ThBiSb [I4/mmm]
functional: r²SCAN+rVV10
shear modulus: 36 GPa
Young's modulus: 93 GPa

CrRu(BO3)2 [R-3]
functional: r²SCAN+U
shear modulus: 109 GPa
Young's modulus: 281 GPa